DFT results

Q: What does DFT-r2SCAN give for Al solute atom in the Σ9 (221)/[1-10] symmetric tilt GB of face-centred cubic Ir (substituting for Ir 3.7 Å from the boundary plane, one solute atom per 0.89 nm²) (remark: this method missed its lab check)?
A: The solute binding energy relative to a substitutional site in bulk Ir, negative if bound is -0.15 eV.